crystal  space group  method  remark  mixing enthalpy with respect to R-3 GaAlO₃ and R-3 GaInO₃ [meV per atom]
Ga4AlIn3O12  R3  DFT-r2SCAN  doubtful: it includes the strain energy of another functional's geometry  27.78